Computed values

| compound | system | method | remark | isotropic average Tr(A)/3 of the ⁶⁹Ga hyperfine tensor [MHz] | ⁶⁹Ga hyperfine tensor principal component with the smallest absolute value [MHz] | principal ⁶⁹Ga hyperfine coupling constant of intermediate magnitude [MHz] | principal ⁶⁹Ga HFCC (largest in magnitude) [MHz] |
|---|---|---|---|---|---|---|---|
| Ga2O3 (amorphous) | Ga atom (neighbours O at 1.86, 1.89, 1.89, 1.94 and 2.03 Å; nearest metal Ga at 2.66 Å; 3.52 Å from the defect) at an O vacancy (charge +1; the missing O was bonded to 2 Ga; nearest metals Ga at 1.7 Å, Ga at 1.9 Å, Ga at 3.0 Å, Ga at 3.5 Å and Ga at 3.6 Å) | HSE06 on r2SCAN geometries | not checked against measurements; a learned potential made the glass; this method's Ga and In couplings were 30 to 70% too small in two measured radicals; the isotropic part lacks core polarization; this form is never the stable one in HSE06 | -10.1 | -9.9 | -10.1 | -10.3 |